compound  space group  method  modulus of rigidity [GPa]  modulus of elasticity in tension [GPa]
intermetallic Nb$_3$Ga$_2$  P4/mbm, tetragonal  DFT (r2SCAN)  106  267
Ta$_3$CAs  Cmcm, orthorhombic  DFT (r2SCAN)  94  248